Formula  Symmetry  Case  Method  Result  experiment
(101)-oriented Pb2SnGeTe4 surface  Cm, No. 8  -  r2SCAN+rVV10  specific surface energy 0.36 J/m2  -
CuMg5O6  C2, No. 5  -  r2SCAN+U  ΔHf -2.66 eV atom⁻¹  -
AuS (gold monosulfide)  P21/c, No. 14  -  r2SCAN+rVV10  magnetization M 0.00 μB per atom  -
AgZn3  P-6m2, No. 187  -  r²SCAN  bulk modulus B0 98 GPa  -
K6Cu5O6  Cmmm  -  r2SCAN+U  ρ_calc 3.24 g/cc; formation energy with respect to competing phases 23 meV/atom; electronic density of states at the Fermi level N(EF) 0.32 per eV per atom  -
MgB2N2  R-3m, No. 166  -  r²SCAN  G 238 GPa; elastic modulus (E) 547 GPa  -
Rb2MoO4 (rubidium molybdate)  Fd-3m, No. 227  -  r²SCAN  ρ_calc 4.01 g/cc; formation energy with respect to competing phases 64 meV/atom; atomization energy per atom 4.85 eV atom⁻¹  Rb2MoO4 (C2/m): density 3.85 g/cm³
Ge4O3S5  P2  -  r²SCAN  mean atomic volume 21.1 A^3/atom  -
(001)-oriented Ni9Pt surface  I4/mmm, No. 139  -  r²SCAN  specific surface energy 1.45 J/m2  -
In4S5  I4/m  -  r²SCAN  ΔHf -0.65 eV atom⁻¹  -
(102)-oriented Cu2Be9SnTe12 surface  P-42m, No. 111  -  r²SCAN  specific surface energy 0.80 J/m2  -
Sc4NbN5  I4/m, No. 87  -  r²SCAN  lowest principal plasma energy 4.23 eV; Ep,mid/Ep,max of the three principal plasma energies 0.73; solar absorptance αs (flat surface) 50 %; light transmittance τv of a layer of thickness 200 nm under daylight illumination 2 %; −ε1/ε2 at 555 nm 0.00; reflectance at 555 nm 15 %  -
Cs5RbIn2Bi2As2  C2/m, No. 12  start: r²SCAN  G0W0@r2SCAN  min. Eg^dir (G0W0, r2SCAN start) 1.17 eV; offset of the smallest direct gap above the band gap in G0W0 starting from r2SCAN 0.00 eV  -
Sn2PSe  R-3m  -  r2SCAN, for the best-conducting or the mean polarisation  lowest plasmon energy for the most conductive or the average polarisation 1.14 eV  -
Ba3BiN  R-3m, No. 166  temperature: 600, bands: hse06, carriers: holes, doping: 19  strained cells' stresses (r2SCAN+rVV10)  longitudinal elastic constant cl (input to AMSET) 56 GPa  -
Pd3Zn4  Immm, No. 71  -  r²SCAN  mean atomic volume 13.9 A^3/atom  -